Simulation summary

* Si-alloyed polar Pca2₁ Hf0.5Zr0.5O2 with Si on 6.25% of cation sites, Hf15Zr15Si2O64 SQS (one configuration), (111) film strained biaxially by 0%, collective polarization reversal, anions crossing the cation planes, Pbcm-mediated: r2SCAN+rVV10 (remark: this method missed its lab check; real films switch at far lower fields) intrinsic coercive field for forward switching, from the steepest slope of the energy path 18.5 MV/cm, intrinsic coercive field for backward switching, from the steepest slope of the energy path 19.6 MV/cm